* Ba$_3$Pd$_2$Sb$_4$ [C2/m, no. 12]: r²SCAN+rVV10 unscreened intraband plasma energy 1.92 eV, minimum unscreened ħω_p over polarizations 1.28 eV, lowest plasmon energy ħω_pl 11.11 eV, solar absorptance at zero transmittance 59 %, T$_{lum}$ (film thickness 10 nm) 34 %, hyperbolic bandwidth 0.00 eV
* Ba$_3$Pd$_4$Sn$_4$ [Immm, no. 71]: r2SCAN unscreened intraband plasma energy 3.52 eV, minimum unscreened ħω_p over polarizations 2.53 eV, lowest plasmon energy ħω_pl 10.70 eV, negative of the ratio of the real to the imaginary part of the permittivity at 633 nm 0.72, solar absorptance at zero transmittance 38 %, T$_{lum}$ (film thickness 10 nm) 44 %